DFT results

We ran r2SCAN on Pd2WHfSi2 (Pmn21, #31) (remark: doubtful: the cell and its end members may not have kept one structure) and found that its enthalpy of mixing ΔH_mix from the Pnma end members WPdSi and HfPdSi is -9.429 meV per atom.